{"formula": "monoclinic SrCu₂SnGeTe₄", "sg": "Cm", "xc": "r2SCAN+rVV10", "enthalpy of formation [eV atom⁻¹]": -0.46}
{"formula": "monoclinic Cu₂MnSnO₄", "sg": "P2/m", "xc": "r2SCAN+U", "shear modulus [GPa]": 42, "Young's modulus (Y) [GPa]": 114}